Calculated properties

When Ag1 Cl6 K1 Mn1 (P312) is calculated with HSE06, the computed band gap is 1.51 eV.

When Pt1 S4 Zr1 (P2/m) (uniaxially strained by +1% along [001]) is calculated with optB88-vdW, the computed band gap is 0.72 eV.

When Co2 Ni2 Ru1 Si10 (R3m) ((0001)-plane biaxial strain: -1.2%) is calculated with HISS, the computed band gap is 0.00 eV.

When Ag2 Al1 Ga1 O4 (P2/m) (at the lattice parameters of Ag2ScAlO4) is calculated with r²SCAN, the computed band gap is 1.37 eV.